Calculations on a La<sub>Hf</sub> center in monoclinic hafnium oxide (charge 0, spin 1/2, about C1 symmetry, nucleus: Hf with 7 O at 2.03 to 2.22 Å, 3.12 Å from the atom with the most spin) with HSE yield a net spin on the atom (in its Voronoi cell) of -0.004 electrons and a net d spin on the atom (in its PAW sphere) of -0.003 electrons.
Calculations on the reaction O-H* + HfCp(NMe2)3 → O-Hf(NMe2)3* + CpH (HfCp(NMe2)3 = (cyclopentadienyl)tris(dimethylamido)hafnium) on hydroxylated m-ZrO<sub>2</sub>(-111) with 4.5 bridging OH/nm² (A = 1.33 nm², P = 10 Pa) with transition-state theory on r2SCAN+rVV10 (remark: this method missed its lab check on sticking probabilities; a lower, reacted state exists; includes a rearrangement of the surface; other bonds change too; with estimated vibrations) yield a log10 of the net rate per site in s⁻¹, ignoring competing reactions (150 °C) of 2.1, a log10 of the net rate per site in s⁻¹, ignoring competing reactions (250 °C) of 0.6, a log10 of the net rate per site in s⁻¹, ignoring competing reactions (350 °C) of -0.4 and a log10 of the net rate per site in s⁻¹, ignoring competing reactions (450 °C) of -1.2.
Calculations on Pb-doped monoclinic ZrO<sub>2</sub> (P21/c) with Pb on 6.25% of cation sites and charge-compensating vacancies on 3.12% of O sites (relaxed lattice parameters and positions (zero stress), one Zr<sub>30</sub>Pb<sub>2</sub>O<sub>62</sub> SQS, no configurational averaging) with r2SCAN+rVV10 yield a mean Born effective charge of Pb of 3.32 e, a mean Born effective charge of Zr of 5.32 e and a mean Born effective charge of O of -2.68 e.
Calculations on thermal ALD of Ir on Ir(111) using sequential pulses of Ir(EtCp)(COD), HI and H<sub>2</sub> (doses: 10 Pa for 2 s then 100 Pa for 10 s then 100 Pa for 10 s, with 5 s purges, cod: 1,5-cyclooctadiene) with a mean-field microkinetic model on r2SCAN+rVV10//rev-vdW-DF2 (worse than guessing on published processes) (remark: this model missed its lab check; the model has no sink for the precursor's carbon, so any that stays limits growth) yield a lowest temperature of the ALD window (scanned from 50 to 400 °C) of 325 °C.